Ti$_4$TaNb$_3$Te$_4$ (I4mm, No. 107)
functional: r2SCAN+D3(BJ)
average volume per atom: 21.0 Å³/atom

LaPtGa$_2$Al(100) surface (Imm2, No. 44), 17.0 Å thick film
functional: HSE06
remark: doubtful: it includes the strain energy of another functional's geometry
E$_{surf}$: 1.36 J m-2

Ba$_2$InPbP, (010) slab, with a thickness of about 10 Å, orientation given in the ordered crystal's own axes
functional: HSE06
remark: doubtful: this k-mesh is coarse for a metal
ionization energy: 3.41 eV

TaNi$_4$Al$_5$(110) surface (P4/mmm, No. 123), 8.0 Å thick film
functional: SCAN+rVV10
remark: doubtful
DOS within ~0.2 eV of E$_F$: 0.584 states/eV per atom

Y$_8$Pt$_3$PSe$_4$ (R$\bar{3}$m, No. 166), neutral missing Y atom (next to 1 P, 2 Pt and 3 Se), 32-atom supercell, referenced to the pure elements
functional: PBEsol
ΔE$_f$: 3.11 eV

In$_3$Ga$_2$AlSb$_6$ (Pm, No. 6)
functional: LDA
computed highest occupied to lowest unoccupied eigenvalue gap: 0.022 eV

Co$_3$Al$_4$ (R3m, No. 160)
functional: r2SCAN
magnetic moment: 0.61 μ_B/atom

Ba2Ag (P-3m1)
functional: r2SCAN+SOC
DOS within ~0.2 eV of E$_F$: 1.062 states/eV per atom

LaRh$_2$NiGa$_4$ (R$\bar{3}$m, No. 166)
functional: PET-OMat-S (machine-learned potential)
average volume per atom: 17.3 Å³/atom

In$_2$Al$_3$P$_3$As$_2$ (Cm, No. 8), substitutional Sn impurity at the P site (next to 4 Al), dopant: Sn, 11.1%
functional: DD-r2SCANH
remark: doubtful: a hybrid seldom loses a moment, so this one has probably kept a false state from its start
computed largest energy gap near the Fermi level: 1.434 eV
computed highest occupied to lowest unoccupied eigenvalue gap: 0.000 eV
total spin magnetic moment of the cell: 0.000 μ_B
largest local magnetic moment (spin contribution): 0.000 μ_B

Rb3OI (P63/mmc), neutral Rb vacancy, 30-atom cell
functional: LAK
total spin magnetic moment of the cell: 1 μ_B
largest local magnetic moment (spin contribution): 0.297 μ_B

U$_2$N$_2$Te (P$\bar{3}$m1, No. 164), neutral missing N atom, supercell of 30 atoms
functional: HSE06
DOS within ~0.4 eV of E$_F$: 0.267 states/eV per atom
spin polarisation near the Fermi level: 81.76 %
total spin magnetic moment of the cell: 26.98 μ_B
largest local magnetic moment (spin contribution): 1.785 μ_B

La$_6$C$_2$BiSb (Fm$\bar{3}$m, No. 225)
functional: MACE-MPA-0 (machine-learned potential)
average volume per atom: 27.3 Å³/atom

Nb$_8$Ni(110) surface (I4/mmm, No. 139), 20.3 Å thick film
functional: HSE06
work function φ: 4.69 eV

Mn$_2$Fe$_5$Co(11$\bar{2}$0) surface (P3m1, No. 156), 4.9 Å thick film
functional: MEAM (force field)
remark: doubtful: the cells may differ in a second way, such as a distortion that only some of them made, so their differences needn't come from the stated change
E$_{surf}$: 2.12 J m-2

Zr$_6$NbC$_7$ (R$\bar{3}$m, No. 166), neutral missing Zr atom (site 1 of 3), supercell of 42 atoms
functional: r2SCAN
remark: doubtful: the cell's symmetry or starting geometry may have kept it from a lower structure
DOS within ~0.4 eV of E$_F$: 0.270 states/eV per atom

Tl$_3$SeF(010) surface (P2$_1$/m, No. 11), 6.3 Å thick film
functional: PBEsol
computed energy band gap: 1.01 eV

BaSrPd$_2$Zn$_2$ (P$\bar{3}$m1, No. 164), substitutional Au impurity at the Zn site, 1/8 substitution
functional: PBEsol
remark: doubtful
DOS within ~0.4 eV of E$_F$: 0.397 states/eV per atom

MnSeF (P3m1, No. 156)
functional: rev-vdW-DF2
DOS within ~0.4 eV of E$_F$: 0.407 states/eV per atom
spin polarisation near the Fermi level: 69.51 %
largest local magnetic moment (spin contribution): 3.892 μ_B

Mg$_4$Co$_3$IrSn$_4$ (I$\bar{4}$2m, No. 121)
functional: vdW-DF-cx+SOC
DOS within ~0.4 eV of E$_F$: 0.594 states/eV per atom
largest local magnetic moment (spin contribution): 0.298 μ_B
largest magnitude of the atomic orbital moment μ$_L$: 0.020 μ_B

TaSiC$_2$ (R3m, No. 160), neutral missing C atom (site 3 of 8), supercell of 48 atoms
functional: r2SCAN
DOS within ~0.4 eV of E$_F$: 0.280 states/eV per atom

UGe$_3$ (Pm$\bar{3}$m, No. 221)
functional: LDA+SOC
DOS within ~0.2 eV of E$_F$: 1.294 states/eV per atom
average v$_F$: 2.277 10⁵ m/s

Y$_6$Bi$_2$Sb$_3$Te (C2/m, No. 12), neutral Y self-interstitial, 36-atom supercell, referenced to the pure elements
functional: PBEsol
ΔE$_f$: 3.92 eV

V$_2$Ru (P$\bar{3}$m1, No. 164)
functional: PET-OMat-S (machine-learned potential)
remark: without LO-TO splitting
ω$_{max}$(Γ): 273 1/cm